First-principles data

Compound; Case; Functional; Remark; Result
HBr on the clean WC(0001) surface, W-terminated; coverage 1.14 per nm², reacted: split into Br (on W) and H (on W), 1 Br-H bond opened; RPBE; "the same calculation in r2SCAN+rVV10 missed its lab check; other products may be lower"; reactive adsorption energy E_ads vs. gas-phase adsorbate (more negative = stronger binding) -2.83 eV
amorphous In-Zn oxide (In:Zn = 1:3); "O atom (bonded to 1 In and 3 Zn; 3.06 Å from the defect) at an O vacancy holding one H (charge -1; as H on metal; the missing O was bonded to 1 In and 3 Zn; nearest metals Zn at 1.5 Å, Zn at 1.9 Å, In at 2.2 Å, Zn at 2.7 Å and Zn at 2.9 Å)"; HSE06 on r2SCAN geometries; "such values missed their lab check; a learned potential made the glass; it may ionize in a larger cell; metals trap two of the electrons, and in HSE06 such forms are almost never as stable as charge +1"; nuclear quadrupole coupling constant C_Q of ¹⁷O -3.11 MHz